Ru (P63/mmc, hexagonal), isolated [0001] wire in vacuum, 1.22 nm in diameter,, alternative magnetic configuration, 37 atoms per period, site moments of up to 0.55 μ_B totaling 0.23 μ_B
functional: PBEsol on rescaled r²SCAN geometries
remark: functionals differ widely on its moments
relative energy per 37-atom cell (above its spin state with moments of up to 0.55 μB that sum to 0.39 μB): 0.00 eV